Relaxed structures from a DFT study of an O vacancy near the interface of amorphous La2O3 on amorphous HfO2

They can include metastable forms and reference structures, such as a clean host or a free molecule. Learned potentials proposed many of the starting structures, and made any amorphous part.

A periodic cell (Hf40La36O133, charge +2), relaxed in HSE06:
209
Lattice="11 0 0 0 11 0 0 0 24.8596" pbc="T T T"
La 1.983 9.234 0.108
La 1.219 4.723 0.239
O 8.27 2.146 0.336
O 4.48 6.134 0.312
Hf 9.703 7.136 0.277
O 0.616 7.365 0.823
La 7.569 10.581 0.825
La 4.48 1.999 0.976
O 0.857 10.981 0.97
La 7.67 4.316 1.367
O 8.933 8.603 1.35
O 0.198 3.195 1.524
O 5.997 8.549 1.54
O 9.415 5.793 1.802
O 2.895 8.594 2.05
O 5.892 0.545 2.252
O 3.79 3.643 2.471
La 4.107 5.851 2.859
La 0.739 0.771 3.117
O 6.477 5.693 3.095
La 7.853 7.663 3.167
La 4.623 9.681 3.211
La 0.776 7.885 3.268
O 9.501 0.117 3.442
O 8.106 3.29 3.375
La 10.535 4.297 3.675
O 1.549 5.829 3.843
O 3.178 0.499 3.977
La 7.545 1.118 3.976
O 0.921 9.882 4.409
O 9.725 7.755 4.474
O 6.66 9.203 4.467
O 0.842 2.647 4.623
La 3.534 2.729 4.672
O 4.358 5 5.013
La 6.793 4.379 5.133
O 3.844 8.275 5.098
O 5.881 2.305 5.274
O 9.052 4.863 5.495
La 9.82 9.945 5.654
La 2.616 10.229 6.01
O 8.486 0.849 6.142
La 2.653 6.364 6.302
O 0.827 7.88 6.477
La 5.815 8.425 6.585
La 9.94 6.509 6.74
O 2.835 2.287 6.889
La 0.577 2.443 7.029
O 5.136 10.448 7.104
O 0.594 10.892 7.078
O 8.431 8.55 7.229
La 6.708 1.185 7.469
O 0.765 4.906 7.485
O 4.112 5.664 7.946
O 3.228 8.593 7.975
O 6.553 3.465 8.069
La 4.158 3.412 8.479
La 0.929 8.917 8.571
O 9.371 6.385 9.033
O 5.949 8.074 9.082
O 0.508 2.303 9.332
La 4.458 9.965 9.446
O 7.507 0.212 9.47
La 8.184 8.636 9.51
O 4.543 1.327 9.633
La 7.738 4.808 9.652
La 0.497 4.944 9.937
La 3.924 6.666 9.957
O 1.661 7.109 10.044
O 2.187 10.322 10.035
O 10.268 9.628 10.14
La 9.658 0.911 10.234
O 2.793 4.043 10.344
O 9.296 3.504 10.555
La 2.099 1.419 10.779
O 5.871 4.082 11.102
La 6.128 1.771 11.378
O 3.915 8.589 11.568
O 7.809 5.955 11.76
La 1.326 8.843 11.811
O 8.342 1.22 12.148
O 0.074 1.281 12.221
O 4.401 5.903 12.312
O 7.704 9.564 12.345
O 3.844 1.691 12.395
O 0.891 4.671 12.418
O 10.776 7.159 12.377
La 3.111 3.959 12.762
Hf 6.334 5.153 12.827
La 9.638 3.227 12.898
La 8.637 7.683 13.117
O 2.043 10.73 13.212
O 7.183 3.324 13.344
Hf 4.232 7.702 13.33
O 6.025 0.77 13.612
O 2.22 7.48 13.56
O 6.214 7.188 13.677
Hf 8.059 10.985 13.651
Hf 0.711 6.18 13.819
Hf 3.867 0.381 14.014
O 9.882 9.877 14.144
Hf 0.418 0.563 14.164
O 4.394 9.439 14.417
O 5.19 4.378 14.47
O 9.582 1.497 14.555
O 1.315 2.294 14.593
O 10.571 4.572 14.72
O 2.368 5.035 14.866
O 7.88 5.846 14.853
Hf 6.281 2.473 14.964
O 10.293 7.237 15.036
O 4.194 1.993 15.089
O 7.646 8.961 15.441
O 4.44 7.058 15.475
O 7.48 0.774 15.676
Hf 6.539 7.122 15.752
O 2.697 10.877 15.896
Hf 1.112 3.712 15.953
O 8.048 3.311 16.063
Hf 4.104 4.898 16.114
Hf 9.386 5.462 16.148
Hf 9.714 8.932 16.077
O 10.979 0.021 16.211
Hf 3.938 9.1 16.408
O 5.103 0.008 16.478
Hf 9.275 1.443 16.685
O 5.439 3.04 16.87
O 2.892 3.435 16.855
O 0.399 5.663 16.889
Hf 6.819 10.254 17.028
O 8.697 7.206 17.069
Hf 3.766 1.536 17.162
O 10.685 2.905 17.158
O 5.92 5.582 17.201
O 2.218 8.375 17.185
O 5.742 8.448 17.214
O 8.816 10.43 17.428
O 3.338 6.042 17.642
Hf 1.447 10.35 17.561
O 10.849 8.94 17.752
Hf 7.102 3.672 17.856
O 1.858 1.379 18.044
O 8.747 4.891 18.038
O 7.881 1.822 18.206
Hf 1.428 6.605 18.291
O 3.482 10.307 18.26
O 1.424 4.507 19.012
Hf 4.837 6.254 18.961
O 6.245 10.304 18.98
O 10.103 1.057 19.071
O 4.622 1.685 19.133
Hf 0.578 2.627 19.149
Hf 8.882 6.527 19.178
O 8.476 8.509 19.246
Hf 9.851 10.016 19.315
O 6.849 6.516 19.644
O 0.925 10.335 19.576
O 10.854 6.944 19.658
O 4.45 4.563 19.835
O 7.028 3.436 19.859
Hf 4.47 10.788 19.927
O 2.704 6.643 20.099
O 4.779 7.934 20.086
Hf 6.681 8.622 20.153
Hf 8.439 1.86 20.314
O 9.946 3.285 20.308
O 1.715 2.606 20.846
Hf 5.258 2.842 20.764
Hf 2.433 4.672 20.812
O 8.502 10.771 20.784
O 10.352 9.119 21.229
O 3.161 9.651 21.165
O 9.074 5.848 21.288
O 5.738 9.956 21.394
O 0.654 5.197 21.525
Hf 1.23 9.951 21.477
O 4.12 1.055 21.646
O 6.712 1.681 21.608
Hf 3.595 7.647 21.832
O 7.577 7.956 21.811
Hf 10.831 7.02 21.894
O 3.736 3.502 22.017
Hf 10.111 4.026 22.259
O 6.133 4.229 22.307
O 9.091 2.192 22.404
O 1.54 8.124 22.419
Hf 7.369 5.947 22.48
Hf 8.604 9.578 22.513
O 2.991 5.842 22.602
O 1.109 0.422 22.728
O 5.385 6.677 22.683
Hf 2.483 2.011 22.799
Hf 4.995 10.701 23.1
O 9.741 8.091 23.334
Hf 7.278 2.565 23.426
O 0.642 3.112 23.377
O 8.398 4.386 23.429
Hf 4.519 4.788 23.579
O 10.596 5.735 23.667
O 4.108 8.82 23.659
O 6.698 9.455 23.817
O 9.127 10.728 23.968
O 3.4 0.598 24.134
O 6.073 0.991 24.165
O 3.086 3.403 24.37
O 7.45 6.636 24.422
La 10.496 1.448 24.617
Hf 5.698 7.736 24.621
O 5.863 3.621 24.768

A periodic cell (Hf40La36O133, charge +1, net moment 1 μB), relaxed in HSE06:
209
Lattice="11 0 0 0 11 0 0 0 24.8596" pbc="T T T"
La 1.997 9.222 0.115
La 1.236 4.71 0.243
O 8.291 2.159 0.326
O 4.482 6.145 0.315
Hf 9.732 7.15 0.32
La 7.607 10.583 0.836
O 0.631 7.393 0.873
O 0.791 10.924 0.894
La 4.414 1.944 1.107
La 7.653 4.367 1.338
O 8.903 8.586 1.378
O 0.296 3.113 1.5
O 5.955 8.574 1.566
O 9.492 5.732 1.761
O 2.933 8.588 2.06
O 6.039 0.545 2.283
O 3.867 3.77 2.43
La 4.151 5.955 2.868
La 0.82 0.854 2.993
O 6.526 5.732 3.076
O 3.313 0.85 3.207
La 4.615 9.762 3.201
O 8.168 3.355 3.329
La 7.836 7.729 3.271
O 9.546 0.155 3.401
La 0.876 7.942 3.357
La 10.571 4.303 3.64
O 1.562 5.842 3.87
La 7.642 1.204 3.963
O 1.117 10.025 4.39
O 9.758 7.842 4.501
O 0.939 2.653 4.592
La 3.597 2.789 4.598
O 6.552 9.147 4.551
O 4.384 5.021 4.991
O 3.748 8.234 5.032
La 6.884 4.471 5.095
O 5.927 2.354 5.304
O 9.236 4.724 5.492
La 9.959 10.029 5.655
O 8.521 0.844 6.144
La 2.644 10.112 6.151
La 2.572 6.251 6.289
O 0.906 7.909 6.38
La 5.569 8.2 6.576
La 9.932 6.517 6.716
O 2.883 2.324 6.836
La 0.627 2.487 6.967
O 5.047 10.406 7.065
O 0.682 10.91 7.126
La 6.672 1.099 7.403
O 0.857 4.914 7.43
O 9.295 8.787 7.608
O 4.177 5.676 7.93
O 3.2 8.551 7.928
O 6.538 3.235 8.335
La 4.171 3.408 8.464
La 0.72 8.889 8.563
O 9.501 6.181 9.014
O 5.977 8.112 9.012
O 0.529 2.341 9.302
O 7.504 0.121 9.446
La 4.423 9.919 9.422
La 7.707 4.844 9.622
La 8.172 8.803 9.586
O 4.446 1.278 9.659
La 0.432 4.933 9.913
La 3.832 6.616 9.956
O 1.599 7.117 10.023
O 2.133 10.287 10.001
La 9.666 0.995 10.204
O 2.831 4.131 10.318
O 10.282 9.683 10.333
O 9.267 3.497 10.552
La 2.108 1.382 10.736
O 5.826 4.095 11.132
La 6.098 1.802 11.319
O 3.902 8.578 11.544
O 7.815 5.932 11.776
La 1.283 8.855 11.788
O 8.315 1.224 12.105
O 0.057 1.338 12.201
O 4.378 5.912 12.321
O 7.664 9.553 12.326
O 3.818 1.707 12.385
O 0.875 4.678 12.409
O 10.748 7.151 12.381
La 3.092 3.967 12.728
Hf 6.314 5.153 12.828
La 9.602 3.263 12.886
La 8.624 7.681 13.124
O 2.019 10.745 13.193
O 7.171 3.326 13.343
Hf 4.213 7.713 13.316
O 6.004 0.781 13.582
O 2.205 7.487 13.554
Hf 8.029 10.996 13.609
O 6.198 7.189 13.675
Hf 0.703 6.184 13.812
Hf 3.845 0.391 13.997
Hf 0.385 0.583 14.124
O 9.848 9.891 14.121
O 4.378 9.451 14.406
O 9.556 1.515 14.527
O 5.182 4.376 14.474
O 1.304 2.286 14.598
O 10.562 4.58 14.721
O 2.358 5.031 14.86
O 7.876 5.856 14.864
Hf 6.267 2.47 14.955
O 10.292 7.251 15.037
O 4.184 1.986 15.089
O 7.637 8.949 15.449
O 4.423 7.065 15.468
O 7.468 0.76 15.653
Hf 6.517 7.12 15.75
Hf 1.101 3.709 15.949
O 2.695 10.875 15.896
O 8.033 3.297 16.056
Hf 4.088 4.897 16.109
Hf 9.707 8.954 16.068
O 10.965 0.02 16.183
Hf 9.39 5.487 16.154
Hf 3.926 9.106 16.403
O 5.1 0.009 16.485
Hf 9.257 1.45 16.658
O 5.432 3.032 16.871
O 2.881 3.432 16.852
O 0.399 5.66 16.891
Hf 6.814 10.249 17.025
O 8.716 7.219 17.082
Hf 3.761 1.531 17.167
O 10.677 2.895 17.155
O 5.908 5.58 17.193
O 2.212 8.379 17.188
O 5.729 8.448 17.209
O 8.809 10.443 17.427
O 3.334 6.041 17.641
Hf 1.437 10.355 17.553
O 10.838 8.96 17.743
Hf 7.098 3.667 17.852
O 1.847 1.378 18.041
O 8.737 4.896 18.03
O 7.892 1.824 18.2
Hf 1.427 6.594 18.304
O 3.474 10.315 18.26
O 1.422 4.511 19.015
Hf 4.83 6.25 18.965
O 6.237 10.299 18.978
O 10.109 1.055 19.112
O 4.615 1.683 19.139
Hf 0.575 2.631 19.157
Hf 8.879 6.529 19.181
O 8.474 8.51 19.251
Hf 9.85 10.016 19.323
O 6.843 6.519 19.621
O 0.927 10.318 19.573
O 10.851 6.95 19.654
O 4.447 4.558 19.838
O 7.025 3.426 19.856
Hf 4.465 10.786 19.934
O 2.708 6.637 20.101
O 4.778 7.925 20.098
Hf 6.676 8.621 20.154
Hf 8.442 1.86 20.329
O 9.944 3.3 20.304
O 1.724 2.612 20.839
Hf 5.26 2.841 20.775
Hf 2.433 4.669 20.827
O 8.489 10.762 20.786
O 10.35 9.116 21.238
O 3.159 9.642 21.16
O 9.07 5.851 21.296
O 5.736 9.955 21.398
O 0.649 5.207 21.518
Hf 1.233 9.947 21.476
O 6.707 1.676 21.62
O 4.121 1.052 21.653
O 7.568 7.942 21.806
Hf 10.828 7.023 21.914
Hf 3.603 7.639 21.85
O 3.741 3.5 22.029
Hf 10.108 4.037 22.26
O 6.135 4.232 22.307
O 9.088 2.203 22.393
O 1.541 8.123 22.431
Hf 7.367 5.946 22.503
Hf 8.592 9.566 22.515
O 2.993 5.834 22.612
O 1.11 0.437 22.699
O 5.386 6.675 22.697
Hf 2.5 2.005 22.814
Hf 5.004 10.708 23.115
O 0.653 3.127 23.36
O 8.402 4.388 23.44
O 9.727 8.082 23.351
Hf 7.263 2.558 23.453
Hf 4.529 4.766 23.612
O 10.616 5.748 23.673
O 4.118 8.819 23.657
O 6.707 9.446 23.82
O 9.12 10.739 23.938
O 3.392 0.58 24.137
O 6.07 0.982 24.194
O 3.093 3.382 24.388
O 7.44 6.628 24.445
La 10.495 1.448 24.571
Hf 5.703 7.745 24.64
O 5.867 3.612 24.764

A periodic cell (Hf40La36O133, charge +1, net moment 1 μB), relaxed in HSE06:
209
Lattice="11 0 0 0 11 0 0 0 24.8596" pbc="T T T"
La 1.96 9.271 0.056
Hf 9.628 7.159 0.241
O 4.458 6.193 0.309
O 8.249 2.216 0.352
La 1.16 4.789 0.389
O 0.526 7.503 0.769
La 7.56 10.654 0.85
O 0.719 10.914 0.908
La 4.443 1.969 1.108
O 8.878 8.628 1.348
La 7.531 4.372 1.409
O 0.209 3.06 1.505
O 5.914 8.627 1.537
O 9.398 5.735 1.687
O 2.866 8.585 2.025
O 6.022 0.616 2.333
O 4.234 3.72 2.527
La 4.011 6.005 2.77
O 1.521 5.646 2.922
La 0.758 0.736 3.027
O 6.419 5.849 3.071
La 7.795 7.777 3.168
La 0.762 7.862 3.154
La 4.562 9.751 3.202
O 3.245 0.807 3.295
O 8.005 3.446 3.49
O 9.47 0.206 3.554
La 10.535 4.231 3.567
La 7.529 1.195 4.131
O 9.731 7.604 4.409
O 6.767 9.424 4.441
O 1.04 9.854 4.371
O 0.974 2.636 4.462
La 3.413 2.795 4.574
La 6.491 4.558 5.014
O 4.159 5.089 4.99
O 3.999 8.247 4.988
O 5.814 2.491 5.589
La 9.8 9.924 5.655
O 9.957 4.299 5.803
La 2.637 10.358 6.13
O 8.438 0.768 6.285
La 6.014 8.475 6.501
O 2.692 1.803 6.631
La 2.848 6.503 6.562
O 0.724 7.52 6.587
La 9.735 6.431 6.657
La 0.39 2.569 6.833
O 5.099 10.441 7.055
O 0.541 10.643 7.053
O 8.409 8.559 7.234
La 6.601 1.175 7.58
O 1.601 4.468 7.609
O 3.077 8.655 7.77
O 4.353 5.455 8.043
La 3.543 3.306 8.317
La 0.762 8.825 8.586
O 9.688 6.161 8.96
O 5.838 7.989 9.068
O 0.481 2.177 9.19
O 7.544 2.541 9.232
La 4.446 9.925 9.379
O 4.453 1.36 9.455
O 6.972 10.781 9.523
La 8.022 8.795 9.636
La 7.924 4.772 9.75
O 10.085 9.827 9.942
La 0.614 4.959 10.023
O 1.874 7.045 10.037
O 2.162 10.209 10.024
La 9.511 1.163 10.05
La 4.18 6.496 10.07
O 2.756 3.833 10.455
O 9.645 3.721 10.73
La 1.989 1.317 10.781
O 5.907 4.202 11.115
La 6.074 1.833 11.178
O 3.998 8.524 11.596
O 7.87 5.979 11.786
La 1.508 8.752 11.791
O 8.307 1.252 12.04
O 0.053 1.307 12.213
O 3.817 1.611 12.332
O 7.745 9.535 12.323
O 4.41 5.86 12.424
O 10.865 7.177 12.397
O 0.993 4.72 12.495
La 3.131 3.86 12.845
Hf 6.386 5.154 12.867
La 9.706 3.257 12.96
La 8.711 7.689 13.144
O 2.042 10.713 13.194
O 7.227 3.337 13.356
Hf 4.296 7.681 13.385
Hf 8.043 0.033 13.553
O 6.033 0.781 13.571
O 2.283 7.51 13.646
O 6.275 7.195 13.708
Hf 0.779 6.204 13.88
Hf 3.895 0.371 13.976
Hf 0.405 0.543 14.115
O 9.877 9.892 14.129
O 4.425 9.442 14.433
O 9.561 1.477 14.523
O 5.235 4.374 14.505
O 1.28 2.3 14.598
O 10.613 4.6 14.755
Hf 6.292 2.467 14.938
O 2.399 5.036 14.917
O 7.919 5.842 14.874
O 4.182 2.004 15.038
O 10.322 7.267 15.065
O 4.49 7.057 15.508
O 7.662 8.963 15.468
O 7.481 0.776 15.652
Hf 6.592 7.131 15.791
O 2.709 10.876 15.889
Hf 1.13 3.704 15.987
O 8.072 3.305 16.062
Hf 4.137 4.898 16.141
Hf 9.723 8.98 16.068
O 10.977 0.022 16.187
Hf 9.415 5.477 16.179
Hf 3.954 9.115 16.42
O 5.115 0.027 16.469
Hf 9.266 1.462 16.645
O 5.457 3.017 16.859
O 2.921 3.431 16.87
O 0.42 5.672 16.907
Hf 6.831 10.277 17.028
O 8.688 7.21 17.078
Hf 3.769 1.532 17.157
O 10.678 2.909 17.168
O 5.939 5.574 17.238
O 2.233 8.386 17.2
O 5.761 8.468 17.236
O 8.826 10.469 17.43
Hf 1.448 10.365 17.547
O 3.352 6.047 17.656
O 10.847 8.966 17.747
Hf 7.114 3.663 17.853
O 1.844 1.396 18.03
O 8.747 4.901 18.055
O 7.91 1.829 18.206
O 3.487 10.343 18.249
Hf 1.441 6.623 18.31
O 1.424 4.521 19.02
Hf 4.84 6.258 18.985
O 6.234 10.346 18.976
O 4.602 1.713 19.137
O 10.113 1.073 19.161
Hf 0.569 2.642 19.176
Hf 8.875 6.548 19.19
O 8.465 8.531 19.238
Hf 9.851 10.035 19.321
O 0.931 10.341 19.559
O 6.844 6.531 19.672
O 10.848 6.977 19.653
O 7.006 3.428 19.857
O 4.426 4.577 19.868
Hf 4.458 10.821 19.933
O 2.697 6.664 20.101
O 4.771 7.956 20.079
Hf 6.667 8.66 20.142
Hf 8.435 1.882 20.342
O 9.935 3.326 20.318
Hf 5.236 2.861 20.791
Hf 2.417 4.693 20.837
O 8.462 10.782 20.776
O 1.708 2.631 20.86
O 3.146 9.675 21.142
O 10.343 9.163 21.229
O 9.06 5.897 21.287
O 5.719 9.988 21.393
O 0.633 5.236 21.513
Hf 1.222 9.989 21.468
O 6.69 1.702 21.645
O 4.104 1.087 21.652
Hf 3.589 7.677 21.829
O 7.539 7.992 21.805
Hf 10.818 7.057 21.901
O 3.71 3.519 22.063
Hf 10.104 4.07 22.275
O 6.096 4.271 22.291
O 9.076 2.232 22.411
O 1.527 8.167 22.421
Hf 7.333 5.978 22.457
Hf 8.559 9.616 22.512
O 2.98 5.876 22.593
O 1.096 0.455 22.722
O 5.359 6.722 22.685
Hf 2.453 2.059 22.855
Hf 4.984 10.761 23.105
O 9.69 8.118 23.308
O 0.635 3.152 23.377
O 8.37 4.435 23.406
Hf 7.249 2.612 23.455
Hf 4.483 4.804 23.614
O 4.098 8.87 23.638
O 10.592 5.782 23.665
O 6.683 9.5 23.816
O 9.075 10.78 23.951
O 3.367 0.625 24.139
O 6.045 1.024 24.214
O 7.415 6.68 24.41
O 3.055 3.463 24.454
La 10.464 1.487 24.582
Hf 5.68 7.798 24.602
O 5.846 3.652 24.741

A periodic cell (Hf40La36O133, charge -1, net moment 1 μB), relaxed in HSE06:
209
Lattice="11 0 0 0 11 0 0 0 24.8596" pbc="T T T"
La 1.965 9.238 0.069
O 8.263 2.195 0.345
O 4.439 6.187 0.288
Hf 9.617 7.138 0.262
La 1.169 4.769 0.437
O 0.517 7.494 0.768
La 7.566 10.609 0.873
O 0.704 10.876 0.883
La 4.404 1.939 1.111
O 8.856 8.581 1.364
O 0.243 3.015 1.481
La 7.524 4.358 1.454
O 5.894 8.622 1.534
O 9.427 5.674 1.659
O 2.866 8.564 2.015
O 6.012 0.605 2.283
O 4.04 3.732 2.436
La 3.993 5.993 2.79
O 1.476 5.658 2.922
La 0.742 0.718 3.014
O 6.371 5.796 3.01
O 3.242 0.806 3.169
La 7.735 7.743 3.246
La 0.726 7.876 3.166
La 4.542 9.748 3.216
O 9.48 0.165 3.532
O 8.053 3.432 3.499
La 10.529 4.202 3.579
La 7.508 1.175 4.107
O 9.736 7.716 4.386
O 6.716 9.446 4.421
O 1.073 9.866 4.38
O 0.968 2.578 4.45
La 3.42 2.758 4.538
O 4.118 5.027 4.983
O 3.957 8.228 4.975
La 6.458 4.522 5.086
O 5.773 2.346 5.369
La 9.793 9.931 5.668
O 10.1 4.349 5.778
La 2.619 10.387 6.166
O 8.4 0.791 6.266
La 2.72 6.54 6.497
La 5.996 8.437 6.528
O 2.712 1.85 6.642
La 9.582 6.419 6.647
O 0.595 7.577 6.605
La 0.42 2.599 6.837
O 5.062 10.475 7.057
O 0.513 10.694 7.077
O 8.368 8.638 7.29
La 6.586 1.252 7.55
O 1.587 4.476 7.618
O 2.979 8.697 7.753
O 4.13 5.673 8.018
La 3.615 3.406 8.273
La 0.682 8.817 8.588
O 9.691 6.11 8.947
O 5.77 8.04 9.052
O 0.494 2.226 9.213
La 4.403 9.975 9.336
O 7.664 2.375 9.363
O 4.338 1.401 9.502
O 6.789 10.769 9.6
La 7.888 4.677 9.664
La 7.929 8.817 9.659
La 0.589 4.962 9.974
La 4.106 6.576 10.044
O 10.028 9.789 9.999
O 2.099 10.246 10.039
La 9.579 1.15 10.088
O 1.808 7.112 10.072
O 2.798 3.923 10.438
La 2.058 1.377 10.716
O 9.674 3.731 10.754
O 5.913 4.135 11.128
La 6.097 1.753 11.157
O 3.975 8.574 11.616
O 7.809 6.044 11.715
La 1.478 8.798 11.795
O 8.343 1.235 12.081
O 0.095 1.31 12.231
O 3.817 1.624 12.362
O 4.433 5.888 12.399
O 10.857 7.183 12.413
O 7.717 9.537 12.366
O 1.007 4.725 12.497
La 3.161 3.896 12.789
Hf 6.397 5.152 12.814
La 9.733 3.258 12.948
La 8.706 7.683 13.126
O 2.062 10.694 13.255
O 7.272 3.367 13.375
Hf 4.299 7.701 13.375
Hf 8.056 0.031 13.584
O 6.05 0.799 13.592
O 2.292 7.511 13.643
O 6.277 7.202 13.716
Hf 0.792 6.207 13.867
Hf 3.907 0.384 13.987
Hf 0.423 0.551 14.114
O 9.892 9.893 14.136
O 4.45 9.452 14.449
O 5.25 4.381 14.492
O 9.581 1.483 14.55
O 1.302 2.291 14.625
O 10.632 4.604 14.761
Hf 6.316 2.49 14.931
O 2.42 5.035 14.915
O 7.946 5.864 14.874
O 4.207 2.002 15.065
O 10.339 7.27 15.072
O 4.496 7.065 15.512
O 7.678 8.968 15.481
O 7.493 0.785 15.673
Hf 6.598 7.133 15.78
O 2.739 10.884 15.922
Hf 1.151 3.711 15.982
O 8.095 3.318 16.071
Hf 4.151 4.897 16.126
Hf 9.743 8.974 16.069
O -0.001 0.018 16.2
Hf 9.432 5.484 16.179
Hf 3.975 9.117 16.428
O 5.135 0.023 16.499
Hf 9.291 1.461 16.65
O 5.479 3.03 16.863
O 2.938 3.434 16.878
O 0.434 5.678 16.912
Hf 6.854 10.276 17.036
O 8.716 7.215 17.088
Hf 3.788 1.536 17.161
O 10.703 2.909 17.174
O 5.955 5.579 17.228
O 2.248 8.387 17.2
O 5.78 8.465 17.245
O 8.848 10.47 17.441
O 3.365 6.045 17.649
Hf 1.467 10.364 17.557
O 10.865 8.962 17.754
Hf 7.134 3.667 17.858
O 1.867 1.392 18.048
O 8.769 4.904 18.059
O 7.932 1.835 18.215
Hf 1.456 6.628 18.309
O 3.502 10.326 18.273
O 1.439 4.521 19.016
Hf 4.853 6.258 18.974
O 6.258 10.346 18.985
O 4.628 1.712 19.138
O 10.135 1.069 19.166
Hf 0.583 2.645 19.174
Hf 8.896 6.549 19.193
O 8.481 8.532 19.242
Hf 9.868 10.032 19.331
O 0.948 10.328 19.57
O 6.857 6.532 19.655
O 10.866 6.976 19.654
O 7.029 3.437 19.862
O 4.447 4.577 19.857
Hf 4.48 10.821 19.94
O 2.713 6.663 20.093
O 4.783 7.953 20.076
Hf 6.68 8.651 20.139
O 9.952 3.323 20.321
Hf 8.453 1.881 20.352
Hf 5.259 2.863 20.794
Hf 2.433 4.694 20.832
O 8.483 10.779 20.783
O 1.724 2.631 20.854
O 10.355 9.152 21.241
O 3.166 9.675 21.157
O 9.071 5.895 21.283
O 5.74 9.981 21.396
O 0.645 5.228 21.504
Hf 1.237 9.975 21.476
O 4.128 1.085 21.649
O 6.712 1.704 21.638
Hf 3.61 7.668 21.833
O 7.547 7.979 21.797
Hf 10.828 7.043 21.919
O 3.723 3.515 22.047
Hf 10.123 4.062 22.284
O 6.101 4.266 22.291
O 9.092 2.221 22.413
O 1.541 8.152 22.424
Hf 7.341 5.967 22.461
Hf 8.562 9.6 22.52
O 2.995 5.867 22.576
O 1.096 0.457 22.702
O 5.37 6.716 22.675
Hf 2.46 2.059 22.844
Hf 4.989 10.745 23.107
O 9.682 8.095 23.313
O 0.644 3.139 23.369
O 8.381 4.425 23.395
Hf 7.26 2.598 23.473
Hf 4.488 4.786 23.622
O 4.106 8.853 23.636
O 10.611 5.769 23.658
O 6.689 9.477 23.816
O 9.076 10.759 23.958
O 3.364 0.61 24.121
O 6.052 1.007 24.196
O 3.057 3.445 24.42
O 7.411 6.66 24.408
La 10.473 1.468 24.575
Hf 5.68 7.779 24.615
O 5.853 3.64 24.741
